GGA-PBEsol predicts that hafnium at the coincidence-lattice interface of copper (111) with the nitrogen-terminated (0001) face of WC-type TaN (solute coverage 1 atom per 0.66 nm², 4:3 coincidence cell, 30° rotation, TaN strained -0.6% and -0.6%) (remark: the same calculation in r2SCAN missed its lab check; an idealized interface, with no sites tried inside the TaN; may depend strongly on the coverage; the two sides sheared, so it depends on the coverage; the fracture surfaces are metastable) has a Rice-Wang change in the work of separation per solute atom (negative if embrittling) (solute on the TaN fracture surface) of -0.88 eV.

r2SCAN+rVV10//rev-vdW-DF2 gives the elementary step SiH2I2* → SiH2I* + I* on the Si termination of Mo3Si(110) at 8.9 nm⁻² Cl precoverage (periodic surface cell of 1.35 square nanometres) (remark: the same calculation in rev-vdW-DF2 missed its lab check on clean surfaces' barriers; the layer rearranges into a higher form than its reference, and a lower one may exist) a reverse activation barrier from the separately adsorbed products of 1.68 eV and an energy of the transition state relative to the gas-phase reactant of 2.77 eV.

GGA-PBEsol predicts that a single Co adatom on the Cu_0.75Pt_0.25 top layer of Cu(111) (remark: the same calculation in r2SCAN+rVV10 missed its lab check on metal adatoms; the added element's arrangement is assumed) has an adsorption energy from the free atom (negative if bound) of -3.416 eV.

PBEsol at r2SCAN's lattice gives the complex formed by an oxygen self-interstitial and a hydrogen interstitial defect in hexagonal lanthanum sesquioxide (No. 164) (charge +1, at a 6-fold site of O, C1 symmetry, local vibrational mode: the 3rd highest of 4, mainly a stretch of O-O) (remark: its lab check passed, but had no case like this) a harmonic wavenumber of 885 cm-1.

harmonic transition-state theory on rev-vdW-DF2 predicts that SiH2Cl2* → SiH2Cl* + Cl* on CoSi2(111), Si-terminated, 0.7 iPr-DAD nm⁻² precoverage (1.49 nm² cell, iPr-dad: 1,4-diisopropyl-1,4-diazabutadiene) (remark: this method missed its lab check on clean surfaces' barriers) has a log10 of the forward rate constant in s⁻¹ (200 °C) of 6.0, a log10 of the forward rate constant in s⁻¹ (300 °C) of 7.0, a log10 of the forward rate constant in s⁻¹ (400 °C) of 7.7, a log10 of the backward rate constant in s⁻¹ (300 °C, per site at unit coverages) of -0.4 and a log10 of the reaction probability per collision from the gas (300 °C, if the layer doesn't block it) of -5.1.

ωB97X-D3(BJ) predicts that the product complex of the gas-phase protolysis Mo(N(CH3)2)4 + (CH3)2NNH2 → Mo(CH3N(CH3)NH)(N(CH3)2)3 + HN(CH3)2 (singlet) has a Mo-N distance (bond that the reaction breaks) of 2.45 Å, a Mo-N Mayer bond order (bond that the reaction breaks) of 0.25, a H-N distance (bond that the reaction breaks) of 2.32 Å, a H-N Mayer bond order (bond that the reaction breaks) of 0.00, a Mo-N distance (bond that the reaction forms) of 1.96 Å and a Mo-N Mayer bond order (bond that the reaction forms) of 0.99.

transition-state theory on RPBE with r2SCAN+rVV10's prefactor gives a single Ti adatom at a B step (with a triangular microfacet) of Os(0001) (remark: the same calculation in r2SCAN+rVV10 missed its lab check on barriers) a rate per path of hopping along the step's foot (25 °C) of 5.2e+06 s⁻¹, a rate per path of hopping along the step's foot (100 °C) of 7.3e+07 s⁻¹, a rate per path of hopping along the step's foot (250 °C) of 1.5e+09 s⁻¹ and a rate per path of hopping along the step's foot (400 °C) of 7.8e+09 s⁻¹.

HSE06 ΔSCF on r2SCAN geometries gives an O atom (neighbours Zn at 1.95 Å (which has 4 O), Zn at 2.02 Å (5 O), Zn at 2.06 Å (5 O), In at 2.29 Å (4 O); 2.26 Å from the defect) at an O vacancy with one H 4.0 Å away (charge -1; as H on metal; the missing O was bonded to 4 Zn; the metals nearest to the vacant site are In at 1.9 Å, Zn at 2.0 Å, Zn at 2.0 Å, Zn at 2.0 Å and In at 3.2 Å) in amorphous indium zinc oxide with an atomic In:Zn ratio of 1:5 (remark: not checked against measurements; a learned potential made the glass; it may ionize in a larger cell; metals trap two of the electrons, and in HSE06 such forms are almost never as stable as charge +1; without the cell's charged background, about 0.2 eV higher per unit of positive charge) a core-level O 1s binding-energy shift (relative to its element's mean in the defect-free film) of -0.83 eV.

optB88-vdW//rev-vdW-DF2 predicts that the transfer of one chlorine atom from SiCl4* to the surface, leaving SiCl3*, on NiSi(111) (Ni/Si-terminated, 6.9 preadsorbed CO/nm²) (periodic surface cell of 1.16 square nanometres) (remark: the same calculation in rev-vdW-DF2 missed its lab check on clean surfaces' barriers; the surface itself rearranges) has an activation barrier from the adsorbed reactant of 1.73 eV, an energy of the transition state relative to the gas-phase reactant of 1.04 eV and an energy of the transition state less that on the clean surface, both relative to the gas of 1.01 eV.

HSE gives In adatom on a freestanding 1T-phase SnSe2 monolayer (remark: such sites, shapes and spins missed their lab check) a height of the In atom above the sheet's outer atomic plane (charge +1) of 2.17 Å and a Bader charge of the In atom (charge +1) of 0.71 e.

r²SCAN predicts that the complex formed by a sulfur-on-oxygen substitution and a nitrogen-on-oxygen substitution in zinc monoxide (most stable geometry for each charge state) (remark: not checked against measurements) has a lowest principal value of the elastic dipole (positive if it expands the crystal) (charge -1, Fermi level at the valence band top) of 10.4 eV, a middle principal value of the elastic dipole (positive if it expands the crystal) (charge -1, Fermi level at the valence band top) of 11.4 eV and a highest principal value of the elastic dipole (positive if it expands the crystal) (charge -1, Fermi level at the valence band top) of 11.8 eV.

r2SCAN+rVV10//rev-vdW-DF2 predicts that the dissociation of adsorbed Al(CH3)2Cl into adsorbed Al(CH3)Cl and CH3 on Cl-precovered, Al-terminated θ-CuAl2(001) (8.2 Cl/nm²) (periodic surface cell of 1.46 square nanometres) (remark: the same calculation in rev-vdW-DF2 missed its lab check on clean surfaces' barriers; the surface itself rearranges; the layer rearranges into a higher form than its reference, and a lower one may exist; only an estimate, as no saddle converged) has an activation barrier from the adsorbed reactant of 1.77 eV and an energy of the transition state relative to the gas-phase reactant of 1.35 eV.

r2SCAN+rVV10 gives one triplet O2 molecule in vitreous HfO2 (most favorable site in one cell, center to nearest glass atom 2.08 Å before insertion, shortest contact after insertion 2.29 Å for O–O, no thermal motion) (remark: a learned potential made the glass; bonds of the glass change; the search can miss sites where the gas takes an electron or reacts; the gas is partly an ion, which semilocal DFT favours) a harmonic wavenumber of the guest with the glass held still (highest mode) of 1370 cm-1, a harmonic wavenumber of the guest with the glass held still (2nd highest mode) of 350 cm-1, a harmonic wavenumber of the guest with the glass held still (3rd highest mode) of 290 cm-1, a harmonic wavenumber of the guest with the glass held still (4th highest mode) of 230 cm-1, a harmonic wavenumber of the guest with the glass held still (5th highest mode) of 220 cm-1 and a harmonic wavenumber of the guest with the glass held still (6th highest mode) of 150 cm-1.

r²SCAN predicts that an In atom (neighbours O at 2.10, 2.14 and 2.17 Å; nearest metal Ga at 2.96 Å; 1.73 Å from the defect) with the most spin in its sphere at an O vacancy holding one H (charge 0; as H on metal; the missing O was bonded to 2 In and 1 Ga; nearest metals Ga at 1.6 Å, In at 1.7 Å, Ga at 3.3 Å, In at 3.4 Å and Zn at 3.5 Å) in amorphous 2:1:2 indium-gallium-zinc oxide (remark: not checked against measurements; a learned potential made the glass; it may ionize in a larger cell; this method's Ga and In couplings were 30 to 70% too small in two measured radicals; the isotropic part lacks core polarization; this form is never the stable one in HSE06) has an isotropic ¹¹⁵In hyperfine coupling of 6171 MHz, a principal ¹¹⁵In hyperfine value (smallest in size) of 6081 MHz, a principal ¹¹⁵In hyperfine value (middle in size) of 6083 MHz and a principal ¹¹⁵In hyperfine value (largest in size) of 6348 MHz.

transition-state theory with Eckart tunneling on ωB97M-V//ωB97X-D3(BJ) predicts that the gas-phase protolysis Ru(acac)3 + HI → Ru(acac)2I + Hacac (Hacac: acetylacetone (enol), acac: acetylacetonate) (remark: this method missed its lab check on rates) has a log10 of the reaction probability per collision (100 °C, high-pressure limit) of -13.1, a log10 of the reaction probability per collision (200 °C, high-pressure limit) of -11.4, a log10 of the reaction probability per collision (300 °C, high-pressure limit) of -10.2 and a log10 of the reaction probability per collision (400 °C, high-pressure limit) of -9.4.

r2SCAN+rVV10 predicts that the polar Pca2₁ phase of ZrO2 with 3.12 cat.% Ba and 6.25 cat.% Nb (cell relaxed to zero stress, single Zr29Nb2BaO64 SQS, lowest-energy polarization inversion path found with no imposed uniformity, 32 f.u.) (remark: not checked against measurements) has a switching barrier of 29.5 meV per formula unit.